Computed values

formula & space group & case & theory & remark & result \\
\hline
manganese tetraboride & No. 71 & +3% shear strain between [001] and [100] & v2-sregTM & - & magnetic moment 0.12 μ_B/atom \\
IrFe₅Si₂ & No. 115 & - & SevenNet-l3i5 (machine-learned potential) & - & ΔHf -0.43 eV/atom \\
Nb₂ZrSi₂C₅ & No. 156 & P3m1 order with 10% unlike pairs & hybrid DFT (HSE06) & doubtful: it includes the strain energy of another functional's geometry & ΔHf -0.04 eV/atom \\
MgLa2TiO6 & R-3 & - & MACE-MPA-0 (machine-learned potential) & - & ΔHf -3.42 eV/atom \\